Computed values

When monoclinic Ca2Ti3O8 (space group C2/m) is calculated with DFT (r2SCAN), the highest phonon frequency is 756 cm-1, the highest longitudinal phonon frequency at gamma is 756 cm-1, the mean phonon frequency is 371 cm-1, the Debye temperature of the mean phonon frequency is 713 K, the widest phonon gap is 0 cm-1 and the zero point energy is 69.1 meV/atom. We ran hybrid DFT (HSE06) on orthorhombic MgHgS2 (space group Pmc21) and found that its electronic permittivity is 5.18, its refractive index is 2.28, its birefringence is 0.052, its reflectance below the gap is 0.152 and its electronic polarisability is 13.5 Å³ per formula unit. We ran DFT (r2SCAN) on X2-Sc2SiO5 (space group C2/c) (at 300 K) and found that its cubic forces at classical thermal displacements percent of harmonic is 13, its four phonon percent of heat carrying phonons scattering is 9 and its tunnelling percent of conductivity is 24. We ran r2SCAN with spin–orbit coupling on free holes in orthorhombic BaCu2S2 (space group Pnma) and found that its Seebeck coefficient at 900 K (doping 1e+18 per cm³) is 663 μV/K, its Seebeck coefficient at 900 K (doping 1e+19 per cm³) is 472 μV/K, its Seebeck coefficient at 900 K (doping 1e+20 per cm³) is 282 μV/K and its Seebeck coefficient at 900 K (doping 1e+21 per cm³) is 136 μV/K.